Computed values

Q: What does optB86b-vdW give for Pd6InSb in I4/mmm?
A: The density of states within about 0.4 eV of the Fermi level is 0.536 states/eV per atom.

Q: What does PBEsol give for a (10-11) surface slab of Co5Te6 (cobalt telluride) (slab thickness of about 11 Å)?
A: The work function is 4.57 eV.

Q: What does LDA give for a Sb-for-Te substitution in a sheet of ordered MoS0.5SeTe0.5 (25% Sb-doped) (remark: doubtful: the moment doesn't fit the electron count, so bands are partly filled on this k-mesh)?
A: The net spin moment of the cell is 0.573 μB and the largest spin moment on one atom is 0.103 μB.

Q: What does r2SCAN+SOC give for a (0001) slab of trigonal YbAl2Ge2 (ytterbium aluminum germanide) in No. 164 (13.5-Å-thick slab) (remark: doubtful)?
A: The density of states within about 0.2 eV of the Fermi level is 2.820 states/eV per atom.